First-principles data

Task: estimate the PBEsol result for HoAl$_{2}$ [Fd$\bar{3}$m] (+2.4% uniaxial strain along [001]) (remark: not the ground state).
Answer: volume per atom 19.8 Å3/atom

Q: What does r2SCAN give for Ba$_{3}$SiSe [Imma]?
A: The crystallographic density D$_{x}$ is 3.955 g/cm3, the ⟨d$_{NN}$⟩ is 3.171 Å, the lattice parameter a is 8.486 Å, the cell length b is 12.60 Å, the unit-cell edge length c is 8.153 Å and the average nearest-neighbor distance at the 6-coordinate Se site is 3.224 Å.